Formula	Space group	Functional	Volume [Å³/atom]
wurtzite AlP	P63mc	DFT (r2SCAN)	20.5